- Ti2Mo3 (space group C2/m), (100) surface, 19.0 Å film: LDA near-Fermi-level density of states (DOS, window half-width ≈ 0.2 eV) 1.080 states/eV per atom
- MgPb(0 0 1) surface (space group C2/m, #12), 21.4 Å thick film: PBE near-Fermi-level density of states (DOS, window half-width ≈ 0.2 eV) 0.446 states/eV per atom
- FeS (iron monosulfide) (space group P4/nmm, #129), 2D sheet, 2-layer: LDA (remark: doubtful) near-Fermi-level density of states (DOS, window half-width ≈ 0.2 eV) 0.531 states/eV per atom
- Ag2Al3, (001) film, about 10 Å thick (on the ordered crystal's own axes), with Sn for the outermost Al: r2SCAN near-Fermi-level density of states (DOS, window half-width ≈ 0.2 eV) 0.299 states/eV per atom
- Al2CS (space group R-3m), (11-20) surface, 4.8 Å film: PBE+D4 near-Fermi-level density of states (DOS, window half-width ≈ 0.2 eV) 0.258 states/eV per atom
- Ga₂Ta₃(1 0 0) surface (space group P4/mbm, #127), 6.8 Å thick film: PBEsol near-Fermi-level density of states (DOS, window half-width ≈ 0.2 eV) 0.770 states/eV per atom
- Ru3Pt (space group Imm2), (100) surface, 5.4 Å film: PBEsol near-Fermi-level density of states (DOS, window half-width ≈ 0.2 eV) 1.504 states/eV per atom
- Mo₃WSi₈(0 1 0) surface (space group Immm, #71), 7.8 Å thick film: PBE near-Fermi-level density of states (DOS, window half-width ≈ 0.2 eV) 0.545 states/eV per atom